Crystal	Functional	Remark	Longitudinal speed of sound [km/s]	Transverse speed of sound [km/s]
a-B0.68Y0.32O1.5	r2SCAN+rVV10	a learned potential made the glass	5.69	3.03
a-Si0.58P0.16Ti0.15B0.11O2.025	r2SCAN+rVV10	a learned potential made the glass; the cells have voids	5.18	3.05
a-MgSiBAlOxNy (Mg:Si:B:Al = 35:30:27:8, O:N = 80:20)	r2SCAN+rVV10	a learned potential made the glass	6.83	3.76
a-Al0.61Ca0.17B0.14Si0.08O1.455	r2SCAN+rVV10	a learned potential made the glass	6.66	3.66
a-BSiAlOxNy (B:Si:Al = 35:33:32, O:N = 62:38)	r2SCAN+rVV10	a learned potential made the glass	7.51	4.21
a-SiCaBAlOxNy (Si:Ca:B:Al = 41:25:19:15, O:N = 90:10)	r2SCAN+rVV10	a learned potential made the glass	5.81	3.23
a-B0.52Si0.22Al0.16Zn0.1O1.56	r2SCAN+rVV10	a learned potential made the glass	4.90	2.92
amorphous Si50B25Li25 oxide	r2SCAN+rVV10	a learned potential made the glass	5.44	3.23